DFT results

1. Sc4PdGa3 [Pmm2]: r²SCAN formation energy -0.72 eV per atom
2. MnPd6Cu2 [C2/m]: r²SCAN formation energy -0.14 eV per atom
3. CuAl2 [I4/mmm]: r²SCAN formation energy -0.09 eV per atom [expt.: CuAl2 (I4/mcm): formation enthalpy = -9.75 kcal/mol, or -0.141 eV/atom (298 K)]
4. Cu3Mg3(AsO4)4 [P21/c]: r²SCAN+U formation energy -1.74 eV per atom